Within r2SCAN, V6N in P-31m (on the lattice of Mn6N) is found to have a theoretical band gap of 0.00 eV. Cu3AuAg2Zn8 in Pm (at 10 GPa) was studied in PBEsol (remark: doubtful: the cell's symmetry or starting geometry may have kept it from a lower structure), where its density of states within about 0.4 eV of the Fermi level equals 0.217 states/eV per atom. Ba3MnO4 in R-3c was studied in r2SCAN, where its formation energy equals -2.53 eV per atom. HfMnRhCu in P-42m was studied in PBEsol, where its density of states within about 0.4 eV of the Fermi level equals 0.660 states/eV per atom, its spin polarisation near the Fermi level equals -38.75 % and its largest spin moment on one atom equals 3.402 μB.